Formula  Symmetry  Case  Functional  Remark  Result
hexagonal La2O3  -  Si in an interstitial position, in the growth that favours it most, with chemical potentials relative to the elements of -0.27 eV for Si  r2SCAN with HSE06 band edges  a lower state may be missing; an unsure finite-size correction; not checked against measurements  defect formation energy at the valence band maximum (q = +4) -10.09 eV; formation energy ΔEf with the Fermi level at the center of the bandgap 0.48 eV
C  Fd-3m  Ba on C's site, in the growth that favours it most, with chemical potentials relative to the elements of -1 eV for Ba and 0.12 eV for C  r2SCAN with HSE06 band edges  not converged with the cell's size; not checked against measurements  defect formation energy at the valence band maximum (q = +1) 23.59 eV; defect formation energy at the valence band maximum (q = 0) 25.44 eV; defect formation energy at the valence band maximum (q = -1) 29.07 eV; defect formation energy at the valence band maximum (q = -2) 33.26 eV; formation energy ΔEf with the Fermi level at the center of the bandgap 25.44 eV
3C-SiC  -  Zn in an interstitial position, in the growth that favours it most, with chemical potentials relative to the elements of 0 eV for Zn  r2SCAN with HSE06 band edges + a hydrogenic model with r2SCAN's band mass  a lower state may be missing; not checked against measurements  defect formation energy at the valence band maximum (q = +1) 5.21 eV; defect formation energy at the valence band maximum (q = 0) 7.39 eV
β-Ga2O3  -  Li in an interstitial position, with chemical potentials relative to the elements of 0 eV for Li  r2SCAN with HSE06 band edges + a hydrogenic model with r2SCAN's band mass  a lower state may be missing; not checked against measurements  defect formation energy at the valence band maximum (q = 0) 0.29 eV
In3AlAs4  P-43m  Mo incorporated on the In sublattice, an ordered alloy, in the growth that favours it most, with chemical potentials relative to the elements of -0.35 eV for Mo and -0.42 eV for In  r2SCAN+rVV10 with HSE06 band edges  not checked against measurements  defect formation energy at the valence band maximum (q = +3) 2.34 eV; defect formation energy at the valence band maximum (q = +1) 1.57 eV; defect formation energy at the valence band maximum (q = 0) 2.53 eV; defect formation energy at the valence band maximum (q = -1) 4.12 eV; formation energy ΔEf with the Fermi level at the center of the bandgap 2.09 eV
ferroelectric LiTaO3  -  W in an interstitial position, in the growth that favours it most, with chemical potentials relative to the elements of 0 eV for W  r2SCAN with HSE06 band edges  a lower state may be missing; the guest may have taken a host atom's site; not checked against measurements  defect formation energy at the valence band maximum (q = +3) -7.97 eV; defect formation energy at the valence band maximum (q = +2) -3.89 eV
hafnon (HfSiO4)  -  C incorporated on the Si sublattice, in the growth that favours it most, with chemical potentials relative to the elements of -1.89 eV for C and -7.1 eV for Si  r2SCAN with HSE06 band edges  not checked against measurements  defect formation energy at the valence band maximum (q = 0) 1.17 eV; defect formation energy at the valence band maximum (q = -1) 7.10 eV; defect formation energy at the valence band maximum (q = -2) 12.03 eV; formation energy ΔEf with the Fermi level at the center of the bandgap 1.17 eV
HfO2  Pca2_1  Ta in an interstitial position, with the pure elements as reservoirs  HSE06 hybrid DFT  a lower state may be missing; an unsure finite-size correction; a hybrid suits this metal reservoir poorly; not checked against measurements  defect formation energy at the valence band maximum (q = +5) -10.23 eV